Calculated properties

r²SCAN on HSE06 geometries gives a substitutional Sn impurity at the Hf site neighboring a substitutional Sr impurity at the Hf site (SnHf–SrHf) in monoclinic hafnium oxide [P2_1/c] (charge -1, spin 1/2, about C1 symmetry, nucleus: Hf with 7 O at 2.03 to 2.29 Å, 2.14 Å from the atom with the most spin) (remark: this charge is never the stable one; the isotropic part lacks core polarization) an A_iso(¹⁷⁷Hf) of -7.97 MHz and a dipolar ¹⁷⁷Hf hyperfine coupling constant T (A∥ = a_iso + 2T) of 1.34 MHz.

DD-PBE0 on HSE06 geometries gives a substitutional Al impurity at the Zr site neighboring a substitutional N impurity at the O site (AlZr–NO) in ordered Hf0.5Zr0.5O2 [Pc] (polar orthorhombic phase, Hf and Zr in alternate (001) planes, charge +3, spin 1/2, on the O site with 1 Hf and 2 Zr at a mean 2.11 Å, about C1 symmetry, nucleus: Hf with 7 O at 2.06 to 2.30 Å, 3.1 Å from the atom with the most spin) (remark: the isotropic part lacks core polarization) an A_iso(¹⁷⁷Hf) of 20.2 MHz and a dipolar ¹⁷⁷Hf hyperfine coupling constant T (A∥ = a_iso + 2T) of 2.88 MHz.

hybrid DFT (HSE06) predicts that B on Si's site next to Y on Hf's site in HfSiO4 [I41/amd] (charge -1, spin 1/2, about Cs symmetry, nucleus: Hf with 8 O at 2.10 to 2.26 Å, 4.19 Å from the atom with the most spin) (remark: the isotropic part lacks core polarization) has an A_iso(¹⁷⁷Hf) of 26.1 MHz and a dipolar ¹⁷⁷Hf hyperfine coupling constant T (A∥ = a_iso + 2T) of 4.67 MHz.